compound & functional & remark & log10 of the reverse rate coefficient in s⁻¹ per surface site at 300 °C, for unit coverages of the reacting species \\
\hline
reaction MoCp2* + O* → Mo(cyclo[CCHCHCHCH])(Cp)* + OH* on Mo(111) & harmonic transition-state theory on rev-vdW-DF2 & this method missed its lab check on barriers; a lower minimum than the products' lies just after the saddle & 8.2 \\